We ran rev-vdW-DF2 on S (space group C2, no. 5) and found that its energy relative to competing phases is 21 meV atom⁻¹.
We ran DFT-r2SCAN on V2P (space group Pnnm, no. 58) and found that its mean atomic volume is 12.9 A^3/atom.
We ran DFT-r2SCAN on the (101) YCo surface (space group I4_1/amd, no. 141) and found that its work function φ is 2.81 eV.
When WFe (space group Pm-3m, no. 221) is calculated with DFT-r2SCAN, the net spin moment is 0.97 Bohr magnetons per atom.
We ran DFT-r2SCAN on PdRu2O4 (space group P1) and found that its net spin moment is 0.00 Bohr magnetons per atom.
When Y2Sc2ZrP3 (space group P2_1/m, no. 11) is calculated with r2SCAN+rVV10, the maximum local magnetic moment is 0.25 μB, the magnetization is 0.00 T, the unsigned degree of spin polarisation at E_F is 0.00 % and the min(E_non-FM) − E_FM is -8 meV per magnetic atom.
We ran r2SCAN+rVV10 on Li26AgBi9 (space group P-62m, no. 189) and found that its shear modulus μ is 23.2 GPa and its Young's modulus is 54 GPa.
We ran DFT-r2SCAN on NbB6 (space group R-3m) and found that its ΔE_f is -0.27 eV/atom.
When Cu4FeTiO6 (space group C2/m, no. 12) is calculated with r2SCAN+U, the maximum local magnetic moment is 3.90 μB, the magnetization is 0.00 T and the min(E_non-FM) − E_FM is -21 meV per magnetic atom.
We ran r2SCAN+rVV10 on Al4As2Se3 (space group Imm2, no. 44) and found that its net spin moment is 0.00 Bohr magnetons per atom.
When Sr2P (space group R-3m, no. 166) is calculated with DFT-r2SCAN, the ΔE_f is -1.02 eV/atom.
We ran r2SCAN+U on VB2O4 (space group P2_1, no. 4) and found that its ΔE_f is -2.48 eV/atom.
We ran r2SCAN+rVV10 on Cu3SF (space group P1, no. 1) and found that its mean atomic volume is 13.4 A^3/atom.
When Cu2OsSbO6 (space group R-3, no. 148) is calculated with r2SCAN+U, the energy gain of the lowest magnetic state found (collinear or noncollinear) over the trial's own order is 0.8 meV per magnetic atom, the energy gain of noncollinear order at fixed geometry is 1.1 meV per magnetic atom, the angle between the closest noncollinear magnetic moments is 120 °, the energy gain of noncollinear order over the lowest collinear state is 0.8 meV per magnetic atom, the energy gain of noncoplanar order over the lowest coplanar or collinear state is 0.0 meV per magnetic atom and the stabilisation of the most favourable collinear or non-collinear magnetic structure with respect to FM is 27 meV per magnetic atom.
When ZrMoO4 (space group P-42_1m, no. 113) is calculated with DFT-r2SCAN (remark: the magnetic order is undecided), the net spin moment is 0.00 Bohr magnetons per atom.
When Cr2VO5 (space group C2/c, no. 15) is calculated with r2SCAN+U, the ΔE_f is -2.38 eV/atom.